| Compound | System | Functional | Remark | Result |
|---|---|---|---|---|
| bare p(2×2) buckled-dimer (100) surface of germanium modified by adding 4.7 bromine atoms per square nanometer | recoil ejection of Br from the surface, PKA: outermost Br with 1 Br–Ge bond to the surface, direction: outward normal, cell: 1.28 nm², temperature: 0 K | r2SCAN molecular dynamics | this method missed its lab check on differences between elements' cohesive energies | threshold recoil energy 3.59 eV; ratio of the threshold recoil energy to the frozen-atom removal energy 1.17 |
| surface of amorphous HfO$_{2}$, initially bare, where 2.5 O per nm² are each replaced by 2 F | recoil ejection of HfF from the surface, kick away from the surface along its normal, on HfF as a whole incl. bridging ligands, 3 Hf-O, 3 Hf-F and 1 F-Hf anchoring bonds, Hf 2.83 Å below the topmost atom, 1.19 nm² cell, 0 K | r2SCAN molecular dynamics | not checked against measurements; may be off, as the trajectory didn't conserve energy well; it passes close to another atom; a learned potential made the glass; the threshold for a recoil of one of its atoms alone could be quite different | threshold recoil energy (at which the Hf leaves as HfF4) 17.5 eV |